Computed values

a single Mg adatom at a type-A step edge (square microfacet) of Ag(111) was studied in transition-state theory on PBEsol with r2SCAN+rVV10's prefactor (remark: the same calculation in r2SCAN+rVV10 missed its lab check on barriers), where its interlayer mass-transport rate per path, hopping mechanism, downward, at 25 °C equals 1.4e+06 s⁻¹, its interlayer mass-transport rate per path, hopping mechanism, downward, at 100 °C equals 2.6e+07 s⁻¹, its interlayer mass-transport rate per path, hopping mechanism, downward, at 250 °C equals 7.2e+08 s⁻¹ and its interlayer mass-transport rate per path, hopping mechanism, downward, at 400 °C equals 4.5e+09 s⁻¹.

Within transition-state theory on r2SCAN+rVV10 with PBEsol's prefactor, a single Fe adatom at a close-packed step of Rh(100) (remark: this method missed its lab check on barriers; the program warned about an electronic state; the slab's magnetism may be an artefact) is found to have an interlayer mass-transport rate per path, hopping mechanism, downward, at 25 °C of 7.3e-11 s⁻¹, an interlayer mass-transport rate per path, hopping mechanism, downward, at 100 °C of 2.7e-06 s⁻¹, an interlayer mass-transport rate per path, hopping mechanism, downward, at 250 °C of 0.43 s⁻¹ and an interlayer mass-transport rate per path, hopping mechanism, downward, at 400 °C of 330 s⁻¹.

Within transition-state theory on PBEsol with r2SCAN+rVV10's prefactor, a single Al adatom at a close-packed step of Ir(100) (remark: the same calculation in r2SCAN+rVV10 missed its lab check on barriers) is found to have an interlayer mass-transport rate per path, hopping mechanism, downward, at 25 °C of 1.5e-11 s⁻¹, an interlayer mass-transport rate per path, hopping mechanism, downward, at 100 °C of 9e-07 s⁻¹, an interlayer mass-transport rate per path, hopping mechanism, downward, at 250 °C of 0.25 s⁻¹ and an interlayer mass-transport rate per path, hopping mechanism, downward, at 400 °C of 260 s⁻¹.

Within transition-state theory on r2SCAN+rVV10 with PBEsol's prefactor, a single Bi adatom at a densely packed step edge of Nb(110) (remark: this method missed its lab check on barriers; the program warned about an electronic state; the slab's magnetism may be an artefact) is found to have an interlayer mass-transport rate per path, hopping mechanism, downward, at 25 °C of 6.3e-05 s⁻¹, an interlayer mass-transport rate per path, hopping mechanism, downward, at 100 °C of 0.12 s⁻¹, an interlayer mass-transport rate per path, hopping mechanism, downward, at 250 °C of 680 s⁻¹ and an interlayer mass-transport rate per path, hopping mechanism, downward, at 400 °C of 81000 s⁻¹.

a single Sb adatom at a densely packed step edge of Al(100) was studied in transition-state theory on RPBE with r2SCAN+rVV10's prefactor (remark: the same calculation in r2SCAN+rVV10 missed its lab check on barriers), where its interlayer mass-transport rate per path, hopping mechanism, downward, at 25 °C equals 0.23 s⁻¹, its interlayer mass-transport rate per path, hopping mechanism, downward, at 100 °C equals 88 s⁻¹, its interlayer mass-transport rate per path, hopping mechanism, downward, at 250 °C equals 77000 s⁻¹ and its interlayer mass-transport rate per path, hopping mechanism, downward, at 400 °C equals 3.3e+06 s⁻¹.

a single Co adatom at a type-A step edge (square microfacet) of Pd(111) was studied in transition-state theory on r2SCAN+rVV10 with PBEsol's prefactor (remark: this method missed its lab check on barriers; the adatom is metastable, as it's lower once it enters or rearranges the surface; the slab's magnetism may be an artefact), where its interlayer mass-transport rate per path, hopping mechanism, downward, at 25 °C equals 1700 s⁻¹, its interlayer mass-transport rate per path, hopping mechanism, downward, at 100 °C equals 120000 s⁻¹, its interlayer mass-transport rate per path, hopping mechanism, downward, at 250 °C equals 1.6e+07 s⁻¹ and its interlayer mass-transport rate per path, hopping mechanism, downward, at 400 °C equals 2.4e+08 s⁻¹.

Within transition-state theory on RPBE with r2SCAN+rVV10's prefactor, a single In adatom at an A step (with a square microfacet) of Re(0001) (remark: the same calculation in r2SCAN+rVV10 missed its lab check on barriers; only a scale, as the barrier is under 3 kT) is found to have an interlayer mass-transport rate per path, hopping mechanism, downward, at 250 °C of 9e+10 s⁻¹ and an interlayer mass-transport rate per path, hopping mechanism, downward, at 400 °C of 1.5e+11 s⁻¹.

Within transition-state theory on PBEsol, a single Au adatom at a type-A step edge (square microfacet) of Ru(0001) (remark: the same calculation in r2SCAN+rVV10 missed its lab check on barriers) is found to have an interlayer mass-transport rate per path, hopping mechanism, downward, at 25 °C of 6.7e+06 s⁻¹, an interlayer mass-transport rate per path, hopping mechanism, downward, at 100 °C of 7.7e+07 s⁻¹, an interlayer mass-transport rate per path, hopping mechanism, downward, at 250 °C of 1.2e+09 s⁻¹ and an interlayer mass-transport rate per path, hopping mechanism, downward, at 400 °C of 5.7e+09 s⁻¹.